Calculated properties

interstitial H at the Σ5 (310)[001] symmetric tilt grain boundary in CsCl-type IrAl, most stable site, one solute atom per 0.85 nm²; r2SCAN; minimum H-Ir distance from the solute 1.79 Å; QTAIM charge of the H solute -0.12 e; Voronoi atomic volume of segregated H 11.0 Å^3